First-principles data

formula  system  method  remark  length of the new O-Hf bond in the product [Å]
a-HfO2 slab with 6.7 surface OH per nm²  reaction C11H19O2* + H2O → Hthd + OH* at a full inhibitor layer of 2,2,6,6-tetramethyl-3,5-heptanedione (enol) (bound by Hthd + OH* → C11H19O2* + H2O; 1.7 per nm²), 1.19 nm² cell  r²SCAN+rVV10  one patch of a glass that a learned potential made  2.17